Crystal	Case	Theory	Remark	Infrared intensity (per cell, field normal to the surface) [km/mol]
SiO₂(101) (α-cristobalite, 4.9 single silanols/nm²)	band of the rock of CH2 bonded to C and N (mixed with the skeletal bend at CH2 bonded to two C; the 4th highest in wavenumber of 4 such; one mode per cell) at the reacting site after the step O-H* + SiMe3(NC4H8) → O-SiMe2(NC4H8)* + CH4, cell covering 1.6 square nanometres	PBEsol	not checked against measurements; the product may have lower forms	3.3